DFT results

RbKC2O2 in Cmcm / HSE06 hybrid DFT / formation energy -0.85 eV/atom
SnPbGe10S2Se10 in Cm / vdW-DF-cx (remark: doubtful: it includes the strain energy of another functional's geometry) / formation energy -0.32 eV/atom
Zr3TaN2 in Cmcm / SevenNet-0 (machine-learned potential) / formation energy -1.14 eV/atom
Ca2Rh2SnSiN2 in P2_1/m / r2SCAN meta-GGA / formation energy -0.84 eV/atom
PtNi3Al4 in I4/mmm / DFT (PBEsol) / formation energy -0.74 eV/atom
MoCr4 in I4/m / MACE-MPA-0 (machine-learned potential) / formation energy 0.07 eV/atom
Rb2MgHF3 in Immm / DFT-LDA (remark: doubtful: it includes the strain energy of another functional's geometry) / formation energy -2.59 eV/atom
Na2LiMoO3F3 in R3 / HSE06 hybrid DFT / formation energy -2.53 eV/atom
Hf2RhAl3 in R-3m / DFT-LDA (remark: doubtful: it includes the strain energy of another functional's geometry) / formation energy -0.67 eV/atom
TiNb in P4/mmm / SOGGA / formation energy 0.08 eV/atom
SnGe2SiS8 in P2 / HSE06 hybrid DFT / formation energy -0.47 eV/atom
Mg4TiIn in Amm2 / r2SCAN meta-GGA / formation energy 0.04 eV/atom
MgIr2Zn6 in R-3m / PET-OMat-S (machine-learned potential) / formation energy -0.19 eV/atom
lead germanate in P3 / WC (remark: doubtful: it includes the strain energy of another functional's geometry) / formation energy -1.42 eV/atom
Rb2P2MnS6 in P2_1/c / DFT-LDA (remark: doubtful: it includes the strain energy of another functional's geometry) / formation energy -0.80 eV/atom
Pd3Te3Se in Cm / rVV10 / formation energy -0.26 eV/atom